MgLa$_{2}$Y (space group #99) by HSE -> volume 34 Å³/atom
Ga$_{2}$AlP$_{3}$ (space group #119), under biaxial strain of +1% in the (001) plane by r²SCAN -> lattice constant a 3.900 Å, lattice parameter c 16.20 Å, ρ 3.495 g/cm3, mean nearest-neighbour (NN) spacing 2.370 Å, distance from aluminum to the closest atom in its first coordination shell 2.371 Å, largest Al–ligand distance in the first coordination shell 2.371 Å
ZrVI$_{6}$ (space group #162), under an applied pressure of 2 GPa by rVV10 (remark: not the ground state) -> calculated band gap E$_{g}$ 0.0 eV
Fe$_{2}$NiSi (space group #44) by r²SCAN -> lattice constant a 3.977 Å, lattice parameter b 3.977 Å, lattice parameter c 5.622 Å, ρ 7.412 g/cm3, mean nearest-neighbour (NN) spacing 2.435 Å, mean interatomic distance between silicon and its 8 nearest neighbouring atoms 2.435 Å
Rb$_{2}$NbSeI$_{2}$Br$_{3}$ (space group #42) by r²SCAN+D3(BJ)-ATM (remark: doubtful) -> effective mass of electrons 1.30 mₑ
Ca$_{2}$HfZrSbP$_{3}$ (space group #6), under an applied pressure of 4 GPa by GGA-PBEsol -> DOS within ~0.2 eV of E$_{F}$ 0.200 states/eV per atom
NaLiCdO$_{2}$ (space group #156), under biaxial strain of -1.5% in the (11$\bar{2}$0) plane by GGA-PBEsol (remark: without LO-TO splitting) -> ω$_{max}$(Γ) 495 cm⁻¹
Ga$_{5}$AlN$_{2}$Sb$_{4}$ (space group #156) by HSE -> DOS within ~0.4 eV of E$_{F}$ 0.099 states/eV per atom